Computed values

crystal; symmetry; theory; remark; result; observed
junction between Ba₀.₅Sr₀.₅Sn₀.₂₅Ge₀.₇₅O₃ and Ba₀.₅Pb₀.₅Sn₀.₂₅Ti₀.₇₅O₃, coherently strained to (001)-oriented Ba₀.₅Sr₀.₅Sn₀.₂₅Ge₀.₇₅O₃; -; a dielectric-dependent hybrid+SOC; -; "valence band offset ΔEv (positive if lower in Ba₀.₅Pb₀.₅Sn₀.₂₅Ti₀.₇₅O₃) -0.540 eV; theoretical energy gap of Ba₀.₅Sr₀.₅Sn₀.₂₅Ge₀.₇₅O₃ 2.25 eV; theoretical energy gap of Ba₀.₅Pb₀.₅Sn₀.₂₅Ti₀.₇₅O₃ 2.94 eV"; -
C2/c GdNbO₄(010) on P2/c GdTaO₄(010); -; r²SCAN+rVV10; -; "work per unit area to separate the interface into two free surfaces 2.02 J/m^2; shortest distance across the interface 2.37 Å; interface dipole potential step ΔV -0.183 eV"; -
Fm-3m Ag(111) on F-43m GaSb(111)A; -; r²SCAN+rVV10 with HSE06 band edges; this method failed a lab check: a barrier's change between two metals on one substrate; "φBn 0.379 eV; φBp 0.236 eV"; "Ag on GaSb: Schottky barrier for electrons = 0.45 eV (300 K, n-type; average where reported values spread)"
C3 Fe2 Y2; #12; r2SCAN meta-GGA; -; "modulus of rigidity (G) 66 GPa; E-modulus 170 GPa"; -